Nb2Rh2GaBi (space group I-42d, #122) was studied in HSE12s, where its elastic Debye temperature equals 334.1 K.
Ni4TiSi3 (space group Cmm2, #35) was studied in GGA-PBEsol, where its elastic Debye temperature equals 441.6 K.
Within GGA-PBEsol, MgGa2SiN4 (space group Pmm2, #25) is found to have an elastic Debye temperature of 679.3 K.
Ti5NbIr6 (space group Immm, #71) (using the Ti5NbCo6 cell parameters) was studied in GGA-PBEsol, where its elastic Debye temperature equals 453.6 K.
Within GGA-PBEsol, Heusler ZrCo2Al is found to have an elastic Debye temperature of 479.0 K.
Within PET-OMAD-S (machine-learned potential), K2PdS2 (space group Pbam) is found to have an elastic Debye temperature of 249.7 K.
Li2Ba7Sn2P12O40 (space group P-1, #2) was studied in GGA-PBEsol, where its elastic Debye temperature equals 288.0 K.
KIrO2 (space group P-3m1) was studied in GAM, where its elastic Debye temperature equals 339.1 K.
Within r²SCAN, LaY2O4 (space group Cmcm, #63) is found to have an elastic Debye temperature of 468.7 K.
Li5PTe (space group P4/mmm, #123) (using the Li5PSe cell parameters) was studied in DFT-LDA, where its elastic Debye temperature equals 475.8 K.
NbMo5 (space group Cmmm, #65) was studied in GGA-PBEsol, where its elastic Debye temperature equals 447.8 K.
InGaAl4As4P2 (space group Cm, #8) was studied in MACE-MPA-0+D3(BJ) (machine-learned potential), where its elastic Debye temperature equals 352.4 K.
PdCu (space group Pmmn, #59) was studied in GGA-PBEsol, where its elastic Debye temperature equals 322.4 K.
Within r²SCAN, CsAuHgSe2 (space group Cmme) (on the lattice of CsAuHgS2) is found to have an elastic Debye temperature of 117.9 K.
Within GGA-PBEsol, YInMn2O7 (space group Imma, #74) is found to have an elastic Debye temperature of 625.3 K.
Within r²SCAN, Cd3Be2Se4Te (space group R3m, #160) is found to have an elastic Debye temperature of 212.6 K.
Within r²SCAN, MnIn2 (space group P4/mmm, #123) is found to have an elastic Debye temperature of 249.2 K.
SiC (space group I-4, #82) was studied in r²SCAN, where its elastic Debye temperature equals 1083 K. Measurements on SiC (3C, F-43m) find a Debye temperature of 1200 K (quoted as acoustic-phonon Debye temperature, approximate).
Ag2CdSiSSe3 (space group Cm, #8) was studied in GAM, where its elastic Debye temperature equals 196.8 K.
Within r²SCAN, PdAuSb2 (space group P-3m1, #164) (P = 2 GPa) is found to have an elastic Debye temperature of 167.8 K.
Within PET-OMAD-S (machine-learned potential), SrIn (space group Pm-3m) is found to have an elastic Debye temperature of 163.4 K.
Ac2HfN2S2 (space group I4/mmm, #139) was studied in GGA-PBEsol, where its elastic Debye temperature equals 340.9 K.
Within PET-MAD-S 1.6 (machine-learned potential), Hg3HfSe2Br6 (space group P2_1/c, #14) is found to have an elastic Debye temperature of 127.3 K.
VAu3 (space group Pm-3m, #221) (using the VPt3 cell parameters) was studied in DFT-LDA (remark: doubtful), where its elastic Debye temperature equals 178.9 K.
PbSiGe2 (space group Pmm2, #25) (using the SnSiGe2 cell parameters) was studied in GGA-PBEsol, where its elastic Debye temperature equals 251.0 K.
Within PET-MAD-S 1.6 (machine-learned potential), Ga6AlP3As4 (space group Imm2) is found to have an elastic Debye temperature of 365.3 K.
Within GGA-PBEsol, Y2Sn3Si2 (space group C2/m) is found to have an elastic Debye temperature of 242.2 K.
PbZn2O3 (space group Immm, #71) (using the BaZn2O3 cell parameters) was studied in DFT-LDA, where its elastic Debye temperature equals 346.7 K.
Within MACE-MPA-0 (machine-learned potential), SrAg3 (space group P6_3/mmc, #194) is found to have an elastic Debye temperature of 154.6 K.
Within DFT-LDA, HfIr (space group P4/mmm) (on the lattice of NbIr) is found to have an elastic Debye temperature of 244.3 K.
Ga3AlNAs3 (space group P3m1) was studied in GGA-PBEsol, where its elastic Debye temperature equals 315.6 K.
Y2PtZn (space group P4/mmm, #123) was studied in GGA-PBEsol, where its elastic Debye temperature equals 256.9 K.